First-principles data

Calculations on a PbZn₁₆Hf₁₅O₄₈(101̄1) slab [No. 146] with r²SCAN (remark: may be polar) yield a surface energy γ of 1.68 J/m².

Calculations on a PdSbO₄(111̄) slab [No. 14] with r²SCAN yield a surface energy γ of 0.85 J/m².

Calculations on a Ni₃ZnN(110) slab [No. 221] (spin-restricted) with GGA-PBEsol yield a surface energy γ of 2.04 J/m².

Calculations on the (100) surface of Mo3Pd25In4 [Pm-3m] with r²SCAN yield a surface energy γ of 1.68 J/m².